Computed values

## CsLi2O4RbSi (P-1, No. 2)
HSE06 results
remark: doubtful: it includes the strain energy of another functional's geometry
energy of mixing ΔE_mix (reference states: Rb2Li2SiO4 and Cs2Li2SiO4, both in space group P-1): -2.179 meV/atom